First-principles data

LDA gives Ba$_2$Au$_6$AgZn in C2/m an average DOS within approximately ±0.2 eV of the Fermi level of 0.347 states/eV per atom. r2SCAN+D4 predicts that a sheet of In2Po5 in C2/m (1 layer) has a calculated minimum direct band gap of 1.344 eV. SevenNet-0+D3(BJ) (machine-learned potential) gives the (010) face of Mg$_6$S$_5$Se in C2/m (5.5 Å thick layer) a surface energy of 1.40 J/m2. r2SCAN predicts that Sc$_3$AsSe$_2$ in C2/m has a V/N of 20.5 A^3/atom. HSE06 gives a Cl atom occupying a P lattice site in Rh$_4$SiP in R$\bar{3}$m (1 out of 4) an average DOS within approximately ±0.4 eV of the Fermi level of 0.350 states/eV per atom. r2SCAN predicts that a neutral Rh antisite on the Ir site in Mg$_3$Ir$_2$RhSn$_3$ in P$\bar{6}$2m (27 atoms per supercell, pure elements as reference) has a formation energy of -0.26 eV. OFR2 gives a neutral As vacancy defect in In$_4$N$_2$PAs in P$\bar{4}$2m (32 atoms per supercell, pure elements as reference) (remark: doubtful: it includes the strain energy of another functional's geometry) a formation energy of 0.87 eV. r2SCAN predicts that a neutral Pd antisite on the Zn site (site 2 of 3) in ordered Mg$_{0.25}$Zn$_{0.75}$Pd in P4/mmm (32-atom supercell) has an average DOS within approximately ±0.4 eV of the Fermi level of 0.212 states/eV per atom. r2SCAN gives the (010) surface of TaMn2B4 in Immm (4.7 Å film) a calculated bandgap of 0.00 eV. r2SCAN predicts that a Mn atom occupying an Al lattice site in V$_3$Al in Pm$\bar{3}$n (1 out of 8) has a unit-cell parameter a of 4.773 angstrom, an average distance from the dopant site to its 12 nearest neighbors of 2.631 angstrom and a ΔV$_{atom}$/V$_{atom}$ of -0.816 %. PBEsol gives a neutral Ge antisite on the Sc site (next to 2 As, 1 Ge and 3 Te) in Sc$_6$GeAs$_2$Te$_3$ in P$\bar{1}$ (36-atom supercell) an average DOS within approximately ±0.4 eV of the Fermi level of 0.348 states/eV per atom. r2SCAN+rVV10 gives the (001) face of BaCrS$_2$ in P4/nmm (9.0 Å thick layer) a vacuum work function of 3.12 eV.